Calculations on the reaction Zn-O + HF → Zn-F + H-O of one molecule with one Zn-O bond in amorphous Zn2SiO4 network (lowest value found among bonds of this type) with r²SCAN+rVV10 (remark: this method missed its lab check on reaction energies; a learned potential made the glass; the search is unsure in glasses with a metal; the attacked bond doesn't fully break) yield a reaction energy (from the free gas and the empty glass, negative if favourable) of -1.76 eV.

Calculations on layered hexagonal AlN with Zr donors on 6.25% of the cation sublattice and compensating metal-site vacancies on 2.08% of it, flat layers imposed (-2% biaxial strain relative to the wurtzite phase's (0001) plane, one Al44Zr3N48 SQS cell) with r²SCAN (remark: not checked against measurements) yield a lattice constant a of 3.089 Å and a lattice constant c of 4.594 Å.

Calculations on an O atom (bonded to 4 Zn; 2.85 Å from the defect) at interstitial H (charge -1; as H on metal; nearest metals Zn at 1.9 Å, In at 1.9 Å, Zn at 1.9 Å, Zn at 3.2 Å and Zn at 3.2 Å) in In-Zn-O in the amorphous phase (In:Zn at. ratio 1:2) with LAK on r²SCAN geometries (remark: such values missed their lab check; a learned potential made the glass; usually not the lowest form at this charge; includes a lasting rearrangement of the glass) yield a quadrupole coupling C_Q of ¹⁷O of -1.68 MHz.

With r²SCAN on HSE06 geometries, we obtain for the (Ge_Y + Hf_Y) complex in cubic yttrium sesquioxide (charge -1, spin 1/2, on the Y site with 6 O at a mean 2.28 Å and the Y site with 6 O at a mean 2.28 Å, about C1 symmetry, nucleus: Hf with 6 O at 1.97 to 2.22 Å, part of the defect, 3.86 Å from the atom with the most spin) a net spin on the atom (in its Voronoi cell) of -0.001 electrons.

Calculations on the reaction Al(C2H5)Cl* → AlCl* + C2H5* on Al-terminated D023-ZrAl3(110) with harmonic transition-state theory on optB88-vdW//rev-vdW-DF2 (remark: the same calculation in rev-vdW-DF2 missed its lab check on barriers) yield a log10 of the forward rate constant in s⁻¹ (200 °C) of 8.0, a log10 of the forward rate constant in s⁻¹ (300 °C) of 8.8, a log10 of the forward rate constant in s⁻¹ (400 °C) of 9.3 and a log10 of the backward rate constant in s⁻¹ (300 °C, per site at unit coverages) of 11.7.

With GGA-PBEsol, we obtain for a single iron adatom at an A-type step, with its square microfacet, on Cu(111) an energy at the step's foot relative to the terrace of -0.807 eV.

With RPBE//rev-vdW-DF2, we obtain for the reaction RhCp(CO)2* + H* → Rh(CO)2* + CpH* on Rh(100) (remark: this method puts whole depositions too far uphill; an adsorbate's ring lies on the surface, and has nearly left its metal) a reaction energy (each species adsorbed separately) of -0.45 eV.

With GGA-PBEsol, we obtain for amorphous Co50Mo50 (melt-quenched, begun with parallel moments) (remark: a learned potential made the glass) a density of 10.1 g/cm³.